Q: What does r2SCAN-D4/SMD//B3LYP-D4 give for the aqueous oxidation of the Si-H bond of SiF3-H by H2O2 (3 further explicit waters, etchant at 1 mol/L, multistep oxidation) (remark: this method missed its lab check)?
A: The relative Gibbs energy of the pre-reactive complex (25 °C, separated reactants as zero) is 28.4 kJ mol⁻¹, the ΔG(separated reactants → intermediate adduct) at 25 °C is 14.3 kJ mol⁻¹, the TS2 free energy relative to the sum of the isolated reactants (H-O forms as Si-H and O-O break with H transfer, T = 25 °C) is 23.3 kJ mol⁻¹ and the G_rel of the product complex (25 °C, reference: infinitely separated reactants) is -440.8 kJ mol⁻¹.

Task: estimate the r2SCAN-D4/SMD//B3LYP-D4 result for water-induced rupture of the Ge–Ge bond in the model germanium cluster Ge(GeH3)(OH)2-GeH3 with the aid of HF in aqueous medium (3 more waters included explicitly, 1 mol dm⁻³ etchant, proceeds directly with no adduct) (remark: this method missed its lab check).
Answer: relative Gibbs energy of the pre-reactive complex (25 °C, separated reactants as zero) 9.1 kJ mol⁻¹, Gibbs energy of the first transition state relative to the separated reactants (Ge-O forms, Ge-Ge breaks and 3 H transfers, 25 °C) 129.9 kJ/mol, free energy at 25 °C of the bond-cleaved intermediate with a new group on the centre, relative to the isolated reactants 122.6 kJ mol⁻¹, Gibbs free energy of TS2 (2 H transfers) relative to the separated reactants at 25 °C 125.9 kJ mol⁻¹ and G_rel of the product complex (25 °C, reference: infinitely separated reactants) 7.0 kJ mol⁻¹

Q: What does PBE0-D3(BJ)/SMD//B3LYP-D4 give for the aqueous cleavage of the Si-O bond of Si(OH)F2-OH by OH⁻ (extra explicit waters: 3, etchant: 1 M, mechanism: associative) (remark: this method missed its lab check)?
A: The relative Gibbs energy of the pre-reactive complex (25 °C, separated reactants as zero) is -38.0 kJ mol⁻¹, the activation free energy ΔG‡ from the isolated reactants to TS1 at 25 °C (H transfer with formation of the Si-O bond) is 19.5 kJ mol⁻¹, the ΔG(separated reactants → intermediate adduct) at 25 °C is -48.3 kJ mol⁻¹, the G(TS2) − ΣG(isolated reactants) for Si–O bond breaking with 2 H transfers at 25 °C is 17.5 kJ mol⁻¹ and the G_rel of the product complex (25 °C, reference: infinitely separated reactants) is -48.4 kJ mol⁻¹.

Task: estimate the r2SCAN-D4/SMD//B3LYP-D4 result for the oxidative attack of peracetic acid on the Si–Ge bond of Si(SiH3)2(OH)–GeH3 (a cluster mimicking SiGe) in aqueous medium (stepwise oxidation mechanism, 3 additional explicit waters, etchant concentration 1 mol/L) (remark: this method missed its lab check).
Answer: relative Gibbs energy of the pre-reactive complex (25 °C, separated reactants as zero) 16.2 kJ mol⁻¹, G_rel of the 1st TS (Si–O formation with 2-fold H transfer, 25 °C, separated reactants as reference) 67.0 kJ mol⁻¹, ΔG(separated reactants → intermediate adduct) at 25 °C 58.5 kJ mol⁻¹, ΔG‡ of TS2 measured from the separated reactants at 25 °C (Ge–O formation with Si–Ge and O–O scission) 53.0 kJ mol⁻¹ and G_rel of the product complex (25 °C, reference: infinitely separated reactants) -420.7 kJ mol⁻¹

Task: estimate the PBE0-D3(BJ)/SMD//B3LYP-D4 result for aqueous-phase scission of the silicon–tin bond in Si(OH)3-SnH3 (a molecular model for SiGeSn) by the OH⁻ ion (extra explicit waters: 3, etchant: 1 M, mechanism: associative) (remark: this method missed its lab check).
Answer: relative Gibbs energy of the pre-reactive complex (25 °C, separated reactants as zero) -18.3 kJ mol⁻¹, activation free energy ΔG‡ from the isolated reactants to TS1 at 25 °C (H transfer with formation of the Si-O bond) 38.8 kJ mol⁻¹, Gibbs free energy of the first intermediate (adduct) relative to the separated reactants at 25 °C 13.3 kJ mol⁻¹, ΔG of TS2 vs. separated reactants (Si–Sn cleavage, 25 °C) 29.5 kJ mol⁻¹, relative Gibbs energy ΔG of INT2 (bond cleaved, incoming group bound to the central atom, 25 °C, separated reactants as zero) -82.3 kJ mol⁻¹ and TS3 free energy referenced to the free reactants (H transfer, 25 °C) -34.7 kJ mol⁻¹

Task: estimate the r2SCAN-D4/SMD//B3LYP-D4 result for the aqueous cleavage of the Si-O bond of Si(OH)2(O⁻)-OSiH3 (a cluster model of SiO2 in an alkali) by water (helped by H3PO4) (extra explicit waters: 3, etchant: 1 M, mechanism: associative) (remark: this method missed its lab check).
Answer: relative Gibbs energy of the pre-reactive complex (25 °C, separated reactants as zero) -62.1 kJ mol⁻¹, Gibbs energy of activation Δ‡G for TS1 measured from the isolated reactants (formation of the Si-O bond, 25 °C) -12.5 kJ mol⁻¹, Gibbs free energy of the first intermediate (adduct) relative to the separated reactants at 25 °C -19.8 kJ mol⁻¹, ΔG of the second intermediate vs. separated reactants (adduct, 25 °C) -13.5 kJ mol⁻¹, ΔG(INT3, adduct) vs. separated reactants at 25 °C -4.6 kJ mol⁻¹ and Gibbs free energy change at 25 °C on going from the separated reactants to transition state 4 (breaking of the Si-O bond) -0.9 kJ mol⁻¹

Task: estimate the r2SCAN-D4/SMD//B3LYP-D4 result for the In-O bond-breaking reaction in aqueous etching of In silicate by the F⁻ ion (cluster model In(OH)2(H2O)-OSi(OH)3) (3 additional explicit waters, etchant concentration 1 mol/L, via initial coordination of the entering group to the metal) (remark: this method missed its lab check; includes the metal's uptake of water; the metal may hold too few waters; forms with a further bridge, which can be much lower, were left out).
Answer: relative Gibbs energy of the pre-reactive complex (25 °C, separated reactants as zero) -23.8 kJ mol⁻¹, Gibbs energy of activation Δ‡G for TS1 measured from the isolated reactants (formation of the In-F bond, 25 °C) -8.1 kJ mol⁻¹, free energy of intermediate 1 (bond not yet cleaved, new ligand other than water bound to the metal) at 25 °C with respect to the separated reactants -45.3 kJ mol⁻¹, Gibbs free energy of TS2 (2 H transfers) relative to the separated reactants at 25 °C -19.0 kJ mol⁻¹, Gibbs energy of the 2nd intermediate with respect to the infinitely separated reactants at 25 °C (bond retained, new group other than water coordinated to the metal) -28.2 kJ mol⁻¹ and TS3 free energy vs. free reactants (In-O bond rupture, 25 °C) -10.4 kJ mol⁻¹

Task: estimate the ωB97M-V/SMD//B3LYP-D4 result for F⁻-induced cleavage of the Ge–O bond in a Ge(OH)3-OSiH3 cluster representing the oxide of SiGe in water (extra explicit waters: 3, etchant: 1 M, mechanism: associative) (remark: this method missed its lab check).
Answer: relative Gibbs energy of the pre-reactive complex (25 °C, separated reactants as zero) 13.7 kJ mol⁻¹, Gibbs energy of activation Δ‡G for TS1 measured from the isolated reactants (formation of the Ge-F bond, 25 °C) 17.6 kJ mol⁻¹, ΔG(separated reactants → intermediate adduct) at 25 °C 4.1 kJ mol⁻¹, ΔG of TS2 vs. separated reactants (Ge–O cleavage, 25 °C) 54.3 kJ mol⁻¹ and G_rel of the product complex (25 °C, reference: infinitely separated reactants) 16.7 kJ mol⁻¹

Task: estimate the DLPNO-CCSD(T)/CBS//B3LYP-D4 plus ωB97M-V/SMD solvation result for the F⁻-promoted hydrolytic rupture of the silicon–silicon bond in a SiH(SiH3)2-SiH3 cluster representing silicon in aqueous medium (extra explicit waters: 3, etchant: 1 M, mechanism: associative) (remark: this method missed its lab check).
Answer: relative Gibbs energy of the pre-reactive complex (25 °C, separated reactants as zero) 33.3 kJ mol⁻¹, G_rel of the 1st TS (Si–O formation with 2-fold H transfer, 25 °C, separated reactants as reference) 122.4 kJ mol⁻¹, Gibbs free energy of the first intermediate (adduct) relative to the separated reactants at 25 °C 108.5 kJ mol⁻¹, ΔG(separated reactants → TS2) for Si–Si bond cleavage at 25 °C 134.1 kJ mol⁻¹, relative Gibbs energy ΔG of INT2 (bond cleaved, incoming group bound to the central atom, 25 °C, separated reactants as zero) 119.5 kJ mol⁻¹ and G_rel of the 3rd TS (3 H transfers, T = 25 °C, separated reactants as reference) 123.3 kJ mol⁻¹

Q: What does LC-ωPBE-D3(BJ)/SMD//B3LYP-D4 give for the wet-etch step in which HF in water breaks the Si-O bond of the SiO2 cluster model Si(OSiH3)(OH)2-OSiH3 (no further explicit waters, etchant at 1 mol/L, associative path) (remark: this method missed its lab check)?
A: The relative Gibbs energy of the pre-reactive complex (25 °C, separated reactants as zero) is 9.4 kJ mol⁻¹, the activation free energy ΔG‡ from the isolated reactants to TS1 at 25 °C (H transfer with formation of the Si-F bond) is 101.9 kJ mol⁻¹, the ΔG(separated reactants → intermediate adduct) at 25 °C is 14.1 kJ mol⁻¹, the ΔG_TS2 (Si-O breaking + H transfer, T = 25 °C, relative to the free reactants) is 97.1 kJ mol⁻¹ and the G_rel of the product complex (25 °C, reference: infinitely separated reactants) is -1.3 kJ mol⁻¹.

Task: estimate the ωB97M-V/C-PCM//B3LYP-D4 result for the aqueous cleavage of the Si-O bond of Si(CH3)2-O in the ring Si(CH3)2O(SiH2O)2 (a cluster model of a low-k organosilicate) by acid hydrolysis with H3O⁺ (3 more waters included explicitly, 1 mol dm⁻³ etchant, proceeds directly with no adduct) (remark: this method missed its lab check; probably too high, as the hydronium must stay beside the bond).
Answer: relative Gibbs energy of the pre-reactive complex (25 °C, separated reactants as zero) 42.2 kJ mol⁻¹, Gibbs free energy of the transition state (Si–O formation, Si–O cleavage and 2 H transfers) relative to the separated reactants at 25 °C 101.0 kJ mol⁻¹ and G_rel of the product complex (25 °C, reference: infinitely separated reactants) 47.4 kJ mol⁻¹

Q: What does LC-ωPBE-D3(BJ)/SMD//B3LYP-D4 give for the aqueous oxidation of the Si-H bond of Si-H at a corner of a ten-atom cage cut from silicon and capped with H, as on a (111) face (a cluster model of silicon) by HO2⁻ (stepwise oxidation mechanism, 3 additional explicit waters, etchant concentration 1 mol/L) (remark: this method missed its lab check)?
A: The relative Gibbs energy of the pre-reactive complex (25 °C, separated reactants as zero) is 15.6 kJ mol⁻¹, the Gibbs energy of activation Δ‡G for TS1 measured from the isolated reactants (formation of the Si-O bond, 25 °C) is 38.3 kJ mol⁻¹, the ΔG(separated reactants → intermediate adduct) at 25 °C is 32.2 kJ mol⁻¹, the ΔG‡ of TS2 measured from the separated reactants at 25 °C (H–O formation with Si–H and O–O scission) is 114.4 kJ mol⁻¹ and the G_rel of the product complex (25 °C, reference: infinitely separated reactants) is -409.8 kJ mol⁻¹.

Task: estimate the LC-ωPBE-D3(BJ)/SMD//B3LYP-D4 result for the aqueous cleavage of the Ge-S bond of Ge(OH)3-SGeH3 (a cluster model of sulfur-passivated germanium) by HF with H3O⁺ (3 further explicit waters, etchant at 1 mol/L, its parts already together, associative path) (remark: this method missed its lab check).
Answer: relative Gibbs energy of the pre-reactive complex (25 °C, separated reactants as zero) 20.2 kJ mol⁻¹, Gibbs free energy of the first intermediate (adduct) relative to the separated reactants at 25 °C 53.1 kJ mol⁻¹, ΔG of TS2 vs. separated reactants (H transfer, 25 °C) 71.5 kJ mol⁻¹, ΔG of the second intermediate vs. separated reactants (adduct, 25 °C) 54.1 kJ mol⁻¹ and G_rel of the product complex (25 °C, reference: infinitely separated reactants) 40.7 kJ mol⁻¹

Q: What does ωB97M-V/C-PCM//B3LYP-D4 give for the aqueous wet-etch step in which water breaks the Si-F bond of the post-halogen-etch silicon model cluster SiH(SiH3)2-F (extra explicit H2O: 3, medium: pure water, mechanism: associative) (remark: this method missed its lab check)?
A: The relative Gibbs energy of the pre-reactive complex (25 °C, separated reactants as zero) is 20.6 kJ mol⁻¹, the ΔG(separated reactants → intermediate adduct) at 25 °C is 78.9 kJ mol⁻¹ and the G_rel of the product complex (25 °C, reference: infinitely separated reactants) is 33.5 kJ mol⁻¹.

Q: What does ωB97M-V/SMD//B3LYP-D4 give for the aqueous cleavage of the Al-O bond of Al(OH)2(H2O)-OSi(OH)3 (a cluster model of a silicate of Al) by NH2OH (by its O) (3 further explicit waters, etchant at 1 mol/L, a path on which the metal first binds the new group) (remark: this method missed its lab check; includes the metal's uptake of water; the metal may hold too few waters; forms with a further bridge, which can be much lower, were left out)?
A: The relative Gibbs energy of the pre-reactive complex (25 °C, separated reactants as zero) is -26.9 kJ mol⁻¹, the Gibbs energy of activation Δ‡G for TS1 measured from the isolated reactants (formation of the Al-O bond, 25 °C) is 14.5 kJ mol⁻¹, the free energy of intermediate 1 (bond not yet cleaved, new ligand other than water bound to the metal) at 25 °C with respect to the separated reactants is -23.0 kJ mol⁻¹, the Gibbs free energy of TS2 (2 H transfers) relative to the separated reactants at 25 °C is 29.1 kJ mol⁻¹, the Gibbs energy of the 2nd intermediate with respect to the infinitely separated reactants at 25 °C (bond retained, new group other than water coordinated to the metal) is 6.0 kJ mol⁻¹ and the TS3 free energy vs. free reactants (Al-O bond rupture, 25 °C) is 12.5 kJ mol⁻¹.

Task: estimate the PBE0-D3(BJ)/SMD//B3LYP-D4 result for the aqueous cleavage of the In-O bond of In(OH)2(H2O)-OSn(OH)3 (a cluster model of an oxide of In, Ga, Zn or Sn, such as IGZO or ITO) by oxalic acid (3 further explicit waters, etchant at 1 mol/L, a path on which the metal first binds the new group) (remark: this method missed its lab check; includes the metal's uptake of water; the metal may hold too few waters; forms with a further bridge, which can be much lower, were left out).
Answer: relative Gibbs energy of the pre-reactive complex (25 °C, separated reactants as zero) -20.3 kJ mol⁻¹, Gibbs energy of activation Δ‡G for TS1 measured from the isolated reactants (formation of the In-O bond, 25 °C) 26.9 kJ mol⁻¹, free energy of intermediate 1 (bond not yet cleaved, new ligand other than water bound to the metal) at 25 °C with respect to the separated reactants -57.8 kJ mol⁻¹, Gibbs energy of the 2nd intermediate with respect to the infinitely separated reactants at 25 °C (bond retained, new group other than water coordinated to the metal) -67.9 kJ mol⁻¹, TS3 free energy vs. free reactants (In-O bond rupture, 25 °C) -19.5 kJ mol⁻¹ and G_rel of the product complex (25 °C, reference: infinitely separated reactants) -30.3 kJ mol⁻¹

Q: What does PBE0-D3(BJ)/SMD//B3LYP-D4 give for the aqueous oxidation of the Si-Si bond of Si(OSiH3)3-SiH3 (a cluster model of silicon under its native oxide) by peracetic acid (stepwise oxidation mechanism, 3 additional explicit waters, etchant concentration 1 mol/L) (remark: this method missed its lab check)?
A: The relative Gibbs energy of the pre-reactive complex (25 °C, separated reactants as zero) is 25.4 kJ mol⁻¹, the ΔG(separated reactants → intermediate adduct) at 25 °C is 72.7 kJ mol⁻¹, the G_rel of TS2 (Si–O formation, Si–Si and O–O scission, 2 × H transfer, 25 °C, zero at isolated reactants) is 77.7 kJ mol⁻¹ and the G_rel of the product complex (25 °C, reference: infinitely separated reactants) is -497.7 kJ mol⁻¹.

Task: estimate the r2SCAN-D4/SMD//B3LYP-D4 result for neutral Si–Ge bond hydrolysis in Si(OH)3–GeH3 (SiGe cluster model) in water (extra explicit H2O: 3, medium: pure water, mechanism: associative) (remark: this method missed its lab check).
Answer: relative Gibbs energy of the pre-reactive complex (25 °C, separated reactants as zero) 12.1 kJ mol⁻¹, Gibbs free energy of the first intermediate (adduct) relative to the separated reactants at 25 °C 53.1 kJ mol⁻¹, ΔG_TS2 (Si-Ge breaking + H transfer, T = 25 °C, relative to the free reactants) 69.3 kJ mol⁻¹, relative Gibbs energy ΔG of INT2 (bond cleaved, incoming group bound to the central atom, 25 °C, separated reactants as zero) 40.9 kJ mol⁻¹ and G_rel of the product complex (25 °C, reference: infinitely separated reactants) -81.6 kJ mol⁻¹

Task: estimate the LC-ωPBE-D3(BJ)/SMD//B3LYP-D4 result for Si-Si bond cleavage in Si(SiH3)F2-SiH3 (a cluster model of silicon) by HF in aqueous solution (extra explicit waters: 2, etchant: 1 M, mechanism: associative) (remark: this method missed its lab check).
Answer: relative Gibbs energy of the pre-reactive complex (25 °C, separated reactants as zero) 28.4 kJ mol⁻¹, activation free energy ΔG‡ from the isolated reactants to TS1 at 25 °C (H transfer with formation of the Si-F bond) 33.7 kJ mol⁻¹, ΔG(separated reactants → intermediate adduct) at 25 °C 31.6 kJ mol⁻¹, G_TS2 − ΣG(isolated reactants) at 25 °C (cleavage of the Si–Si bond and transfer of H) 105.3 kJ mol⁻¹ and G_rel of the product complex (25 °C, reference: infinitely separated reactants) -83.5 kJ mol⁻¹

Task: estimate the LC-ωPBE-D3(BJ)/SMD//B3LYP-D4 result for the aqueous cleavage of the Si-O bond of Si(OPO(OH)2)(OSiH3)2-OSiH3 (a cluster model of SiO2) by water (3 further explicit waters, in pure water, associative path) (remark: this method missed its lab check).
Answer: relative Gibbs energy of the pre-reactive complex (25 °C, separated reactants as zero) -20.7 kJ mol⁻¹, Gibbs energy of activation Δ‡G for TS1 measured from the isolated reactants (formation of the Si-O bond, 25 °C) 24.5 kJ mol⁻¹, Gibbs free energy of the first intermediate (adduct) relative to the separated reactants at 25 °C 22.0 kJ mol⁻¹, ΔG of TS2 vs. separated reactants (H transfer, 25 °C) 23.8 kJ mol⁻¹, ΔG of the second intermediate vs. separated reactants (adduct, 25 °C) 21.4 kJ mol⁻¹ and ΔG(INT3, adduct) vs. separated reactants at 25 °C 34.6 kJ mol⁻¹

Q: What does PBE0-D3(BJ)/SMD//B3LYP-D4 give for the hydrolysis of the Ge-Ge bond in GeH2(OH)-GeH3 (a cluster model of germanium) in aqueous solution (direct mechanism in pure water, no adduct, 3 extra explicit H2O) (remark: this method missed its lab check)?
A: The relative Gibbs energy of the pre-reactive complex (25 °C, separated reactants as zero) is 12.6 kJ mol⁻¹, the ΔG‡ relative to separated reactants at 25 °C (TS1: Ge–O forming, Ge–Ge breaking, H transfer) is 143.1 kJ mol⁻¹, the free energy at 25 °C of the bond-cleaved intermediate with a new group on the centre, relative to the isolated reactants is 127.5 kJ mol⁻¹ and the G_rel of the product complex (25 °C, reference: infinitely separated reactants) is 19.0 kJ mol⁻¹.

Q: What does ωB97M-V/SMD//B3LYP-D4 give for the wet-etch step in which H3PO4 in water breaks the Si-O bond of the SiO2 cluster model Si(OH)3-OSiF3 (extra explicit waters: 3, etchant: 1 M, mechanism: associative) (remark: this method missed its lab check)?
A: The relative Gibbs energy of the pre-reactive complex (25 °C, separated reactants as zero) is 14.7 kJ mol⁻¹, the Gibbs energy of activation Δ‡G for TS1 measured from the isolated reactants (formation of the Si-O bond, 25 °C) is 56.6 kJ mol⁻¹, the ΔG(separated reactants → intermediate adduct) at 25 °C is 37.9 kJ mol⁻¹, the ΔG_TS2 (Si-O breaking + H transfer, T = 25 °C, relative to the free reactants) is 71.1 kJ mol⁻¹ and the G_rel of the product complex (25 °C, reference: infinitely separated reactants) is 24.6 kJ mol⁻¹.

Q: What does PBE0-D3(BJ)/SMD//B3LYP-D4 give for the aqueous cleavage of the Si-O bond of Si(OH)2F-OSiH3 (a cluster model of SiO2) by water (helped by H2PO4⁻) (3 further explicit waters, etchant at 1 mol/L, associative path) (remark: this method missed its lab check)?
A: The relative Gibbs energy of the pre-reactive complex (25 °C, separated reactants as zero) is -10.0 kJ mol⁻¹, the Gibbs energy of activation Δ‡G for TS1 measured from the isolated reactants (formation of the Si-O bond, 25 °C) is 40.7 kJ mol⁻¹, the Gibbs free energy of the first intermediate (adduct) relative to the separated reactants at 25 °C is 24.6 kJ mol⁻¹, the ΔG of the second intermediate vs. separated reactants (adduct, 25 °C) is 28.9 kJ mol⁻¹, the Gibbs free energy of TS3 (Si-O bond cleavage and H transfer) relative to the separated reactants at 25 °C is 47.1 kJ mol⁻¹ and the G_rel of the product complex (25 °C, reference: infinitely separated reactants) is 6.8 kJ mol⁻¹.

Q: What does ωB97M-V/C-PCM//B3LYP-D4 give for the H3PO4-aided reaction of Si(NH2)(OH)2-NHSiH3 (SiN cluster model) with liquid water to break the Si-N bond (extra explicit waters: 3, etchant: 1 M, mechanism: associative) (remark: this method missed its lab check)?
A: The relative Gibbs energy of the pre-reactive complex (25 °C, separated reactants as zero) is -13.1 kJ mol⁻¹, the Gibbs energy of activation Δ‡G for TS1 measured from the isolated reactants (formation of the Si-O bond, 25 °C) is 16.6 kJ mol⁻¹, the Gibbs free energy of the first intermediate (adduct) relative to the separated reactants at 25 °C is -7.6 kJ mol⁻¹, the ΔG of TS2 vs. separated reactants (H transfer, 25 °C) is 9.5 kJ mol⁻¹, the ΔG of the second intermediate vs. separated reactants (adduct, 25 °C) is 5.1 kJ mol⁻¹ and the TS3 free energy referenced to the free reactants (H transfer, 25 °C) is 6.7 kJ mol⁻¹.

Task: estimate the ωB97M-V/C-PCM//B3LYP-D4 result for aqueous-phase Si–O bond scission by HF in the Si model cluster SiH(SiH3)2-OH (extra explicit waters: 3, etchant: 1 M, mechanism: associative) (remark: this method missed its lab check).
Answer: relative Gibbs energy of the pre-reactive complex (25 °C, separated reactants as zero) 24.1 kJ mol⁻¹, ΔG(separated reactants → intermediate adduct) at 25 °C 67.8 kJ mol⁻¹ and G_rel of the product complex (25 °C, reference: infinitely separated reactants) 6.7 kJ mol⁻¹

Task: estimate the LC-ωPBE-D3(BJ)/SMD//B3LYP-D4 result for the aqueous cleavage of the Si-N bond of SiCl(OH)2-NHSiH3 (a cluster model of nitride with leftover Cl) by water (extra explicit H2O: 3, medium: pure water, mechanism: associative) (remark: this method missed its lab check).
Answer: relative Gibbs energy of the pre-reactive complex (25 °C, separated reactants as zero) 10.1 kJ mol⁻¹, Gibbs energy of activation Δ‡G for TS1 measured from the isolated reactants (formation of the Si-O bond, 25 °C) 46.5 kJ mol⁻¹, Gibbs free energy of the first intermediate (adduct) relative to the separated reactants at 25 °C 29.5 kJ mol⁻¹, ΔG of the second intermediate vs. separated reactants (adduct, 25 °C) 59.3 kJ mol⁻¹, ΔG(INT3, adduct) vs. separated reactants at 25 °C -6.6 kJ mol⁻¹ and Gibbs free energy change at 25 °C on going from the separated reactants to transition state 4 (breaking of the Si-N bond) 13.1 kJ mol⁻¹

Task: estimate the LC-ωPBE-D3(BJ)/SMD//B3LYP-D4 result for the Si-N cleavage reaction in the SiN_x wet etch by aqueous HCl (model cluster Si(OH)3-N(SiH3)2) (with 3 extra waters treated explicitly, 1 mol L⁻¹ preassembled etchant, direct pathway involving no adduct) (remark: this method missed its lab check).
Answer: relative Gibbs energy of the pre-reactive complex (25 °C, separated reactants as zero) 17.4 kJ mol⁻¹, Gibbs free energy of the transition state (Si–Cl formation, Si–N cleavage) relative to the separated reactants at 25 °C 59.7 kJ mol⁻¹ and G_rel of the product complex (25 °C, reference: infinitely separated reactants) 22.0 kJ mol⁻¹

Q: What does LC-ωPBE-D3(BJ)/SMD//B3LYP-D4 give for the aqueous cleavage of the In-N bond of In(OH)2(H2O)-NHIn(OH)2(H2O) (a cluster model of InN) by HF with H3O⁺ (3 further explicit waters, etchant at 1 mol/L, its parts already together, a path on which the metal first binds the new group) (remark: this method missed its lab check; includes the metal's uptake of water; the metal may hold too few waters; forms with a further bridge, which can be much lower, were left out)?
A: The relative Gibbs energy of the pre-reactive complex (25 °C, separated reactants as zero) is -110.7 kJ mol⁻¹, the Gibbs energy of activation Δ‡G for TS1 measured from the isolated reactants (formation of the In-F bond, 25 °C) is -84.7 kJ mol⁻¹, the Gibbs free energy change from the separated reactants to the bond-intact intermediate bearing a new non-water ligand on the metal center at 25 °C is -117.7 kJ mol⁻¹, the ΔG_TS2 (In-N breaking + H transfer, T = 25 °C, relative to the free reactants) is -48.0 kJ mol⁻¹ and the G_rel of the product complex (25 °C, reference: infinitely separated reactants) is -115.0 kJ mol⁻¹.

Task: estimate the r2SCAN-D4/SMD//B3LYP-D4 result for the aqueous cleavage of the Si-F bond of SiF3-F by HO2⁻ (keeping its O-O bond) (extra explicit waters: 3, etchant: 1 M, mechanism: associative) (remark: this method missed its lab check).
Answer: relative Gibbs energy of the pre-reactive complex (25 °C, separated reactants as zero) 17.1 kJ mol⁻¹, Gibbs free energy of the first intermediate (adduct) relative to the separated reactants at 25 °C -81.4 kJ mol⁻¹, Gibbs free energy of TS2 (Si–O bond formation) relative to the separated reactants at 25 °C -64.5 kJ mol⁻¹, ΔG of the second intermediate vs. separated reactants (adduct, 25 °C) -82.4 kJ mol⁻¹, G_rel of the 3rd TS (3 H transfers, T = 25 °C, separated reactants as reference) -67.0 kJ mol⁻¹ and ΔG(INT3, adduct) vs. separated reactants at 25 °C -80.9 kJ mol⁻¹

Q: What does PBE0-D3(BJ)/SMD//B3LYP-D4 give for neutral aqueous hydrolysis of the Si–N linkage in a Si(NHSiH3)(OSiH3)(OH)-NHSiH3 cluster representing silicon oxynitride (extra explicit H2O: 3, medium: pure water, mechanism: associative) (remark: this method missed its lab check)?
A: The relative Gibbs energy of the pre-reactive complex (25 °C, separated reactants as zero) is 12.9 kJ mol⁻¹, the Gibbs free energy of the first intermediate (adduct) relative to the separated reactants at 25 °C is 79.6 kJ mol⁻¹, the ΔG of the second intermediate vs. separated reactants (adduct, 25 °C) is 29.1 kJ mol⁻¹ and the G_rel of the product complex (25 °C, reference: infinitely separated reactants) is -15.6 kJ mol⁻¹.

Q: What does LC-ωPBE-D3(BJ)/SMD//B3LYP-D4 give for the aqueous oxidation of the Si-Si bond of Si(SiH3)(OH)2-SiH3 (a cluster model of silicon) by H2O2 with F⁻ (microsolvated by 3 additional waters, 1 M etchant with its components preassociated, oxidation via a stepwise route) (remark: this method missed its lab check)?
A: The relative Gibbs energy of the pre-reactive complex (25 °C, separated reactants as zero) is 10.5 kJ mol⁻¹, the ΔG(separated reactants → intermediate adduct) at 25 °C is 57.7 kJ mol⁻¹, the G_rel of TS2 (Si–O formation, Si–Si and O–O scission, 2 × H transfer, 25 °C, zero at isolated reactants) is 79.1 kJ mol⁻¹ and the G_rel of the product complex (25 °C, reference: infinitely separated reactants) is -528.2 kJ mol⁻¹.

Task: estimate the r2SCAN-D4/SMD//B3LYP-D4 result for the aqueous cleavage of the P-O bond of PO(OH)2-OPO(OH)2 (a cluster model of phosphosilicate glass) by F⁻ (extra explicit waters: 3, etchant: 1 M, mechanism: associative) (remark: this method missed its lab check).
Answer: relative Gibbs energy of the pre-reactive complex (25 °C, separated reactants as zero) -66.4 kJ mol⁻¹, activation free energy ΔG‡ from the isolated reactants to TS1 at 25 °C (H transfer with formation of the P-F bond) 20.8 kJ mol⁻¹, ΔG(separated reactants → intermediate adduct) at 25 °C -6.8 kJ mol⁻¹, G(TS2) − ΣG(isolated reactants) for P–O bond breaking with 2 H transfers at 25 °C -2.7 kJ mol⁻¹ and G_rel of the product complex (25 °C, reference: infinitely separated reactants) -93.8 kJ mol⁻¹